First-principles data

## CuGaBr4 (space group I-4), tellurium replacing bromine (Te_Br), 1 of 20 replaced
r2SCAN+rVV10 results
total spin moment per cell: 1 Bohr magnetons

## Ba2HgS3 (space group Pnma), Sb substituting for S (site 1 of 3), 1 in 24
GGA-PBEsol results
total spin moment per cell: 1 Bohr magnetons
largest local spin magnetic moment μ_spin: 0.313 Bohr magnetons

## ordered In0.75Ga0.25Se (space group P-1), cadmium replacing indium (Cd_In) (site 3 of 3), 1 of 12 replaced
HSE06+D3(BJ) results
remark: doubtful
total spin moment per cell: 0.500 Bohr magnetons
largest local spin magnetic moment μ_spin: 0.060 Bohr magnetons

## ordered Cd0.25Zn0.75Se (space group P-4m2), antimony replacing selenium (Sb_Se) (next to 4 Zn), 1 of 16 replaced
vdW-DF2 results
remark: doubtful: the k-mesh, or the interpolation on it, may be too coarse
total spin moment per cell: 0.339 Bohr magnetons
largest local spin magnetic moment μ_spin: 0.069 Bohr magnetons

## K2YBiS4 (space group P2/m), neutral yttrium on the potassium site (Y_K) (site 2 of 2), calculated in a cell of 32 atoms
optB86b-vdW results
remark: doubtful
total spin moment per cell: 0.008 Bohr magnetons
largest local spin magnetic moment μ_spin: 0.002 Bohr magnetons

## Mg2GeO4 (space group Fd-3m), H substituting for O, 1 in 32
DFT-LDA results
total spin moment per cell: 0.999 Bohr magnetons
largest local spin magnetic moment μ_spin: 0.291 Bohr magnetons

## CrPSe4 (space group P-1), neutral interstitial lithium (Li_i), calculated in a cell of 36 atoms
TASK results
total spin moment per cell: 19 Bohr magnetons
largest local spin magnetic moment μ_spin: 3.677 Bohr magnetons

## LiCa4B3N6 (space group Im-3m), germanium replacing boron (Ge_B), 1 of 6 replaced
DFT-LDA results
total spin moment per cell: 0.994 Bohr magnetons
largest local spin magnetic moment μ_spin: 0.180 Bohr magnetons

## ordered Mg0.25Zn0.75O (space group C2/m), nickel replacing zinc (Ni_Zn) (site 2 of 2), 16.7% Ni doping
DFT-LDA results
total spin moment per cell: 2.016 Bohr magnetons
largest local spin magnetic moment μ_spin: 1.550 Bohr magnetons

## lithium hexafluorohafnate (space group P-31m), neutral interstitial nitrogen (N_i), calculated in a cell of 27 atoms
HSE results
remark: doubtful: a missing or small moment may come from starting with too little spin, or none
total spin moment per cell: 1 Bohr magnetons
largest local spin magnetic moment μ_spin: 0.484 Bohr magnetons

## Ti2VO5 (space group C2/c), lead replacing titanium (Pb_Ti), 1 of 8 replaced
GAM results
total spin moment per cell: 10 Bohr magnetons
largest local spin magnetic moment μ_spin: 2.214 Bohr magnetons

## rock-salt CaO (space group Fm-3m), Ge substituting for O, 3.7% Ge
TM results
total spin moment per cell: 2 Bohr magnetons
largest local spin magnetic moment μ_spin: 0.707 Bohr magnetons

## Mg3CdZn2O6 (space group P-4m2), copper replacing magnesium (Cu_Mg) (site 2 of 2), 1 of 12 replaced
r²SCAN results
total spin moment per cell: 1 Bohr magnetons
largest local spin magnetic moment μ_spin: 0.678 Bohr magnetons

## RbAgZnSe2 (space group C2/m), Ni substituting for Ag, 1 in 6
SOGGA11 results
total spin moment per cell: 1 Bohr magnetons
largest local spin magnetic moment μ_spin: 0.757 Bohr magnetons

## MgLa3AlS7 (space group P6_3), bromine replacing sulfur (Br_S) (site 3 of 3), 1 of 14 replaced
r2SCAN+D3(BJ) results
remark: doubtful
total spin moment per cell: 0.000 Bohr magnetons
largest local spin magnetic moment μ_spin: 0.000 Bohr magnetons

## galena (lead sulphide), rhodium replacing lead (Rh_Pb), 1 of 16 replaced
GGA-PBEsol results
remark: doubtful
total spin moment per cell: 1 Bohr magnetons
largest local spin magnetic moment μ_spin: 0.321 Bohr magnetons

## MoSTe, antimony replacing molybdenum (Sb_Mo) (8-fold site) in a sheet, 1 of 12 replaced
r2SCAN+rVV10 results
total spin moment per cell: 1 Bohr magnetons
largest local spin magnetic moment μ_spin: 0.226 Bohr magnetons

## Ba2AgO6I (space group R-3), tellurium replacing iodine (Te_I), 1 of 4 replaced
PBEsol+D3(BJ) results
remark: doubtful
total spin moment per cell: 0.002 Bohr magnetons
largest local spin magnetic moment μ_spin: 0.000 Bohr magnetons

## CsCrTe2 (space group R3m), neutral chromium-site vacancy (V_Cr), calculated in a cell of 28 atoms
r²SCAN results
total spin moment per cell: 15 Bohr magnetons
largest local spin magnetic moment μ_spin: 3.327 Bohr magnetons

## M-type LuTaO4 (space group C2/c), Re substituting for Lu, 25% Re
N12 results
total spin moment per cell: 2 Bohr magnetons
largest local spin magnetic moment μ_spin: 1.528 Bohr magnetons

## ZnGeO3 (space group Pnma), Bi substituting for Ge, 1 in 8
r²SCAN results
remark: doubtful: the k-mesh, or the interpolation on it, may be too coarse
total spin moment per cell: 0.926 Bohr magnetons

## PdNiF6 (space group R-3), copper replacing nickel (Cu_Ni), 1 of 4 replaced
r2SCAN+rVV10 results
total spin moment per cell: 7 Bohr magnetons
largest local spin magnetic moment μ_spin: 1.704 Bohr magnetons

## Zr2VS4Te2 (space group Cm), neutral interstitial lithium (Li_i), calculated in a cell of 27 atoms
HISS results
total spin moment per cell: 6.016 Bohr magnetons
largest local spin magnetic moment μ_spin: 1.884 Bohr magnetons

## Mg3Sc2SiO8 (space group Cm), copper replacing magnesium (Cu_Mg) (site 1 of 3), 1 of 6 replaced
GGA-PBEsol results
total spin moment per cell: 1 Bohr magnetons
largest local spin magnetic moment μ_spin: 0.597 Bohr magnetons

## ZrSnPt2S8 (space group P3m1), neutral interstitial lithium (Li_i), calculated in a cell of 36 atoms
HSE results
remark: doubtful
total spin moment per cell: 0.500 Bohr magnetons
largest local spin magnetic moment μ_spin: 0.098 Bohr magnetons

## VIn2AlO6 (space group R3), cobalt replacing vanadium (Co_V), 1 of 4 replaced
HSE results
total spin moment per cell: 8 Bohr magnetons
largest local spin magnetic moment μ_spin: 2.667 Bohr magnetons

## ZnAl4GeN6 (space group Cm), neutral nitrogen-site vacancy (V_N) (site 3 of 4), calculated in a cell of 36 atoms
GGA-PBEsol results
total spin moment per cell: 1 Bohr magnetons
largest local spin magnetic moment μ_spin: 0.092 Bohr magnetons

## Rb2AgCrCl6 (space group Fm-3m), neutral silver on the chromium site (Ag_Cr), calculated in a cell of 40 atoms
BEEF-vdW results
remark: doubtful: the moment doesn't fit the electron count, so bands are partly filled on this k-mesh
total spin moment per cell: 9.36 Bohr magnetons
largest local spin magnetic moment μ_spin: 2.910 Bohr magnetons

## Li2Cu2TeO6 (space group C2/m), neutral copper-site vacancy (V_Cu), calculated in a cell of 33 atoms
RS-DDH results
total spin moment per cell: 1 Bohr magnetons
largest local spin magnetic moment μ_spin: 0.720 Bohr magnetons

## ordered ZnS0.8Te0.2 (space group I-4), neutral interstitial hydrogen (H_i), calculated in a cell of 30 atoms
r²SCAN results
total spin moment per cell: 1 Bohr magnetons
largest local spin magnetic moment μ_spin: 0.399 Bohr magnetons

## MgCr5S8 (space group I-4m2), neutral magnesium interstitial (Mg_i), calculated in a cell of 28 atoms
HISS results
total spin moment per cell: 34 Bohr magnetons
largest local spin magnetic moment μ_spin: 3.708 Bohr magnetons

## HfZr2TiS8, neutral sulfur-site vacancy (V_S) (site 8 of 8) in a sheet, calculated in a cell of 36 atoms
vdW-DF2 results
remark: doubtful
total spin moment per cell: 0.121 Bohr magnetons
largest local spin magnetic moment μ_spin: 0.061 Bohr magnetons